{"compound": "ordered W0.5Mo0.5Al5", "space_group": "P312, trigonal", "system": "Zn on the Al site (ZnAl) (site 3 of 5), site fraction 1/30", "method": "PBEsol", "remark": "doubtful: it includes the strain energy of another functional's geometry", "energy of substitution [eV]": 0.41}
{"compound": "baddeleyite-type NbNO", "system": "C on the N site (CN), dopant: C, 12.5%", "method": "PBEsol", "unit cell dimension a [Å]": 4.959, "b lattice parameter [Å]": 5.049, "lattice constant c [Å]": 5.157, "mean distance between the dopant and its 4 nearest neighbours [Å]": 2.134, "lattice volume change on a per-atom basis [%]": 0.606}
{"compound": "SrHF", "space_group": "F-43m, cubic", "method": "PBE+D3(BJ)", "calculated energy gap [eV]": 4.58}
{"compound": "FeB", "space_group": "Pnma", "system": "(001) surface, 7.9 Å film", "method": "PBEsol", "N(E) within ~0.2 eV of E_F [states/eV per atom]": 0.664, "spin polarisation in the vicinity of the Fermi level [%]": -42.64, "largest local magnetic moment (spin contribution) [μ_B]": 1.837}
{"compound": "Ba3MgZn2B3O9F3", "space_group": "R3", "method": "PBE", "calculated energy gap [eV]": 3.81}
{"compound": "Zr4H7O", "space_group": "P-43m, cubic", "method": "WC", "calculated energy gap [eV]": 0.00}
{"compound": "MoSSe", "space_group": "Cm, monoclinic", "system": "2D sheet, 2-layer-thick film", "method": "vdW-DF", "remark": "doubtful", "ionization potential [eV]": 5.41}
{"compound": "Al2NP", "space_group": "P3m1", "system": "(11-20) surface, 6.9 Å film", "method": "LDA", "ionization potential [eV]": 5.43}
{"compound": "MgZn3O4", "space_group": "P3m1", "system": "(11-20) surface, 4.9 Å film", "method": "PBE", "ionization potential [eV]": 5.84}
{"compound": "CrFeTe2(11-20)", "space_group": "P-3m1, trigonal", "system": "6.0 Å slab", "method": "RPBE", "remark": "doubtful: it includes the strain energy of another functional's geometry", "surface energy σ [J/m^2]": 0.56}
{"compound": "1T-HfS2", "space_group": "P-3m1, trigonal", "system": "2D sheet, 2-layer-thick film", "method": "HSE06@PBE", "calculated energy gap [eV]": 2.05, "lab value": "bulk HfS2 (P-3m1): band gap 1.96 eV (indirect)"}
{"compound": "TiGeSi(010)", "space_group": "Fdd2, orthorhombic", "system": "10.7 Å slab", "method": "WC", "N(E) within ~0.2 eV of E_F [states/eV per atom]": 0.647}